crystal, system, theory, remark, result
bare Ru(0001), "reaction Ti(NMe2)4 → C8H23N4Ti* + H* (by C-H scission; Ti(NMe2)4 = tetrakis(dimethylamido)titanium) at a full inhibitor layer of butanethiol (bound by BuSH → C4H9S* + ½ H2; 5.7 per nm²), 1.57 nm² cell, gas at 10 Pa", transition-state theory on rev-vdW-DF2//r²SCAN+rVV10, "not checked against measurements; a surface atom is drawn up, over an unknown barrier; from a constrained structure, not a true saddle; the final products' energy is unknown; with estimated vibrations", "log10 of the net rate per site in s⁻¹, ignoring competing reactions (150 °C) -63.3; log10 of the net rate per site in s⁻¹, ignoring competing reactions (250 °C) -52.5; log10 of the net rate per site in s⁻¹, ignoring competing reactions (350 °C) -45.1"
clean TiN(100), "reaction [C5H9O2]* + Ru(EtCp)2 → EtCp* + [C5H9O2]Ru(EtCp)* (Ru(EtCp)2 = bis(ethylcyclopentadienyl)ruthenium) at a full inhibitor layer of pivalic acid (bound by tBuCOOH → C5H9O2* + ½ H2; 3.9 per nm²), 1.78 nm² cell, gas at 10 Pa", transition-state theory on r²SCAN+rVV10, "not checked against measurements; from a constrained structure, not a true saddle; its electronic state is in doubt; the final products' energy is unknown; the reference layer relaxed to a lower form; with estimated vibrations", "log10 of the net rate per site in s⁻¹, ignoring competing reactions (150 °C) -115.7; log10 of the net rate per site in s⁻¹, ignoring competing reactions (250 °C) -93.8; log10 of the net rate per site in s⁻¹, ignoring competing reactions (350 °C) -78.8"
methylated amorphous SiO₂ with 2.8 × 10¹⁴ Si-CH₃/cm² and 1.4 × 10¹⁴ OH/cm² (SiOCH model), "reaction C5HF6O2* + H2 → Hhfac + H* at a full inhibitor layer of hexafluoroacetylacetone (enol) (bound by Hhfac + OH* → C5HO2F6* + H2O; 0.7 per nm²), 1.45 nm² cell, gas at 10 Pa", transition-state theory on r²SCAN+rVV10, this method missed its lab check on layers' densities and losses; one patch of a glass that a learned potential made; the slab may have a lower form, "log10 of the net rate per site in s⁻¹, ignoring competing reactions (150 °C) -19.1; log10 of the net rate per site in s⁻¹, ignoring competing reactions (250 °C) -15.2; log10 of the net rate per site in s⁻¹, ignoring competing reactions (350 °C) -12.5; log10 of the net rate per site in s⁻¹, ignoring competing reactions (450 °C) -10.6"
amorphous Al₂O₃ surface with an OH density of 7.2 nm⁻², "reaction Mo(CO)6 → Mo(CO)5* + CO at a full inhibitor layer of butyl(dimethylamino)dimethylsilane (bound by SiMe2(nBu)(NMe2) + H* → SiC6H15* + C2H7N; 2.7 per nm²), less one molecule per cell,, 1.11 nm² cell, gas at 10 Pa", transition-state theory on optB88-vdW//r²SCAN+rVV10, not checked against measurements; one patch of a glass that a learned potential made; the reference layer relaxed to a lower form; the slab has a lower form; with estimated vibrations, "log10 of the net rate per site in s⁻¹, ignoring competing reactions (150 °C) -13.7; log10 of the net rate per site in s⁻¹, ignoring competing reactions (250 °C) -11.2; log10 of the net rate per site in s⁻¹, ignoring competing reactions (350 °C) -9.4"
amorphous Si3N4 with 4.3 NH2 and 4.3 NH per nm², "reaction N-H* + PH3 → N-PH2* + H2, 1.16 nm² cell, gas at 10 Pa", transition-state theory on rev-vdW-DF2//r²SCAN+rVV10, this method missed its lab check on sticking probabilities; its edge-sharing tetrahedra may be unusually reactive; one patch of a glass that a learned potential made; the slab has a lower form, "log10 of the net rate per site in s⁻¹, ignoring competing reactions (150 °C) -22.9; log10 of the net rate per site in s⁻¹, ignoring competing reactions (250 °C) -18.5; log10 of the net rate per site in s⁻¹, ignoring competing reactions (350 °C) -15.4; log10 of the net rate per site in s⁻¹, ignoring competing reactions (450 °C) -13.2"
bare Cu(111), "reaction Ru(tmm)(CO)3 → Ru(CO)3* + tmm* (Ru(tmm)(CO)3 = tricarbonyl(trimethylenemethane)ruthenium) at a full inhibitor layer of hexanethiol (bound by HexSH → C6H13S* + ½ H2; 6.1 per nm²), 1.48 nm² cell, gas at 10 Pa", transition-state theory on optB88-vdW//r²SCAN+rVV10, "not checked against measurements; from a constrained structure, not a true saddle; the final products' energy is unknown; the inhibitors move aside, over an unknown barrier; with estimated vibrations", "log10 of the net rate per site in s⁻¹, ignoring competing reactions (150 °C) -93.7; log10 of the net rate per site in s⁻¹, ignoring competing reactions (250 °C) -75.8; log10 of the net rate per site in s⁻¹, ignoring competing reactions (350 °C) -63.7"
amorphous HfO₂ surface with an OH density of 6.7 nm⁻², "reaction O-H* + HfCp(NMe2)3 → O-Hf(C5H5)(NMe2)2* + HNMe2 (HfCp(NMe2)3 = (cyclopentadienyl)tris(dimethylamido)hafnium) at a full inhibitor layer of 3-hexyne (bound by hexyne + H* → C6H11*; 2.5 per nm²), less one molecule per cell,, 1.19 nm² cell, gas at 10 Pa", transition-state theory on r²SCAN+rVV10, not checked against measurements; a spectator ligand has slipped on or left its metal; includes a rearrangement of the surface; one patch of a glass that a learned potential made; with estimated vibrations, "log10 of the net rate per site in s⁻¹, ignoring competing reactions (150 °C) 0.2; log10 of the net rate per site in s⁻¹, ignoring competing reactions (250 °C) -0.6; log10 of the net rate per site in s⁻¹, ignoring competing reactions (350 °C) -1.3"
pristine W(110), "reaction TiCl4 → TiCl2* + Cl* + Cl* (in which further bonds part too), 1.13 nm² cell, gas at 10 Pa", transition-state theory on rev-vdW-DF2//r²SCAN+rVV10, this method missed its lab check on sticking probabilities; an upper limit; no saddle was found; other bonds change too, "log10 of the net rate per site in s⁻¹, ignoring competing reactions (150 °C) 4.3; log10 of the net rate per site in s⁻¹, ignoring competing reactions (250 °C) 4.2; log10 of the net rate per site in s⁻¹, ignoring competing reactions (350 °C) 4.2; log10 of the net rate per site in s⁻¹, ignoring competing reactions (450 °C) 4.2"
pristine Mo(110), "reaction Mo(CO)6 → Mo(CO)5* + CO* at a full inhibitor layer of hexafluoroacetylacetone (enol) (bound by Hhfac → C5HO2F6* + ½ H2; 2.6 per nm²), less one molecule per cell,, 1.54 nm² cell, gas at 10 Pa", transition-state theory on rev-vdW-DF2//r²SCAN+rVV10, "not checked against measurements; from a constrained structure, not a true saddle; the top may be a constrained point on the way into the layer; with estimated vibrations", "log10 of the net rate per site in s⁻¹, ignoring competing reactions (150 °C) 1.2; log10 of the net rate per site in s⁻¹, ignoring competing reactions (250 °C) 0.6; log10 of the net rate per site in s⁻¹, ignoring competing reactions (350 °C) 0.3"
OH-terminated a-MoO₃ (4.1 OH/nm²) as a model for molybdenum native oxide, "reaction HfCpCl3 → Hf(C5H5)Cl2* + Cl* (HfCpCl3 = trichloro(cyclopentadienyl)hafnium), 1.46 nm² cell, gas at 10 Pa", transition-state theory on r²SCAN+rVV10, "this method missed its lab check on sticking probabilities; from a constrained structure, not a true saddle; one patch of a glass that a learned potential made; the product can fall back, so it assumes a further step that takes 1 s; with estimated vibrations", "log10 of the net rate per site in s⁻¹, ignoring competing reactions (150 °C) -3.2; log10 of the net rate per site in s⁻¹, ignoring competing reactions (250 °C) -5.4; log10 of the net rate per site in s⁻¹, ignoring competing reactions (350 °C) -7.0; log10 of the net rate per site in s⁻¹, ignoring competing reactions (450 °C) -8.1"
hydroxylated monoclinic ZrO₂(1̄11) with 4.5 bridging OH nm⁻², "reaction O-H* + Hf(NMe2)4 → O-Hf(NMe2)3* + HNMe2 (Hf(NMe2)4 = tetrakis(dimethylamido)hafnium) at a full inhibitor layer of trimethoxy(propyl)silane (bound by Si(nPr)(OMe)3 + H* → SiC5H13O2* + CH4O; 2.3 per nm²), 1.33 nm² cell, gas at 10 Pa", transition-state theory on ωB97M-V//r²SCAN+rVV10, "not checked against measurements; from a constrained structure, not a true saddle; the final products' energy is unknown; with estimated vibrations", "log10 of the net rate per site in s⁻¹, ignoring competing reactions (150 °C) -44.1; log10 of the net rate per site in s⁻¹, ignoring competing reactions (250 °C) -37.2; log10 of the net rate per site in s⁻¹, ignoring competing reactions (350 °C) -32.6"
amorphous Ta₂O₅ surface with an OH density of 4.7 nm⁻², "reaction O-H* + RuO4 → O-RuO3(OH)*, 1.27 nm² cell, gas at 10 Pa", transition-state theory on r²SCAN+rVV10, "this method missed its lab check on sticking probabilities; a lower path may exist; one patch of a glass that a learned potential made; the product can fall back, so it assumes a further step that takes 1 s; the slab has a lower form", "log10 of the net rate per site in s⁻¹, ignoring competing reactions (150 °C) -18.2; log10 of the net rate per site in s⁻¹, ignoring competing reactions (250 °C) -17.3; log10 of the net rate per site in s⁻¹, ignoring competing reactions (350 °C) -16.7; log10 of the net rate per site in s⁻¹, ignoring competing reactions (450 °C) -16.2"